DFT results

[PBE0-D3(BJ)//ωB97X-D3(BJ)] the gas-phase dissociative electron attachment e⁻ + TaOCl → TaO + Cl⁻ (remark: not checked against measurements; a ground state's spin is unsure; lacks the spin-orbit correction): Eth (thermochemical, 0 K) = 1.10 eV
[CCSD(T)//ωB97X-D3(BJ)] electron-induced loss of a singly charged hydrogen cation from gas-phase HOBr leaving neutral BrO and 2 free electrons (remark: not checked against measurements): Eth (thermochemical, 0 K) = 17.73 eV
[r2SCAN-D4//ωB97X-D3(BJ)] gas-phase dissociative ionization e⁻ + SbH2(vinyl) → SbH2 + C2H3⁺ + 2 e⁻ (remark: not checked against measurements): Eth (thermochemical, 0 K) = 11.26 eV
[CCSD(T)//ωB97X-D3(BJ)] dissociative attachment process e + YOF → F + YO⁻ in the gas phase (remark: not checked against measurements): Eth (thermochemical, 0 K) = 4.50 eV